DFT results

formula, symmetry, case, functional, result
ScTaC2, R-3m, "(10-14) surface, slab: large", the study of adsorption in BEEF-vdW (on RPBE's structures), spread of the adsorption energy of H over BEEF-vdW's ensemble 0.10 eV
Ni7RhAs7Se8S, P1, "(100) surface, slab: large", the study of adsorption in BEEF-vdW (on RPBE's structures), spread of the adsorption energy of H over BEEF-vdW's ensemble 0.08 eV; spread of the adsorption energy of S over BEEF-vdW's ensemble 0.21 eV; spread of the adsorption energy of H less that of S over BEEF-vdW's ensemble 0.19 eV
millerite (nickel monosulfide), R3m, "(11-20) surface, slab: large", the study of adsorption in BEEF-vdW (on RPBE's structures), spread of the adsorption energy of H over BEEF-vdW's ensemble 0.11 eV; spread of the adsorption energy of S over BEEF-vdW's ensemble 0.20 eV; spread of the adsorption energy of H less that of S over BEEF-vdW's ensemble 0.25 eV
Ti₂HfCN₂, P-3m1, "(01-12) surface, slab: large", the study of adsorption in BEEF-vdW (on RPBE's structures), spread of the adsorption energy of H over BEEF-vdW's ensemble 0.24 eV
Hf5ZrS8, Pm, (101) surface, the study of adsorption in BEEF-vdW (on RPBE's structures), spread of the adsorption energy of H over BEEF-vdW's ensemble 0.12 eV
Ir3AuSn4, P21/c, "(100) surface, slab: large", the study of adsorption in BEEF-vdW (on RPBE's structures), spread of the adsorption energy of H over BEEF-vdW's ensemble 0.09 eV; spread of the adsorption energy of S over BEEF-vdW's ensemble 0.11 eV; spread of the adsorption energy of H less that of S over BEEF-vdW's ensemble 0.12 eV
TlCdPd₇NaB₂, Pmma, "(001) surface, slab: large", the study of adsorption in BEEF-vdW (on RPBE's structures), spread of the adsorption energy of H over BEEF-vdW's ensemble 0.13 eV; spread of the adsorption energy of CO over BEEF-vdW's ensemble 0.17 eV; spread of the adsorption energy of H less that of CO over BEEF-vdW's ensemble 0.17 eV
AlPt₄Ge₂Si, P2₁, "(100) surface, slab: large", the study of adsorption in BEEF-vdW (on RPBE's structures), spread of the adsorption energy of H over BEEF-vdW's ensemble 0.07 eV; spread of the adsorption energy of CO over BEEF-vdW's ensemble 0.14 eV; spread of the adsorption energy of H less that of CO over BEEF-vdW's ensemble 0.12 eV